Computed values

According to DFT-PBEsol, the (100) surface of ZrY₂P₃ [I4/mmm, No. 139] (3.9 Å film) has a surface energy γ of 1.5 J/m2.
According to DFT (LDA), the (001) surface of Ti₂CoS₄ [C2/m, No. 12] (15.3 Å film) (remark: doubtful: it includes the strain energy of another functional's geometry) has a surface energy γ of 1.8 J/m2.